Computed values

At the r²SCAN on HSE06 geometries level, V_Ga in InGaZnO4 (P2/m) (Ga and Zn arranged in rows, -2 charge state, total spin 1/2, symmetry close to Cs) (remark: this charge is never the stable one; a lower, rearranged state exists; the state is in doubt) shows a spin population summed over all Ga atoms of -0.01 electrons, a spin population summed over all In atoms of 0.00 electrons, a spin population summed over all O atoms of 0.98 electrons and a spin population summed over all Zn atoms of 0.03 electrons.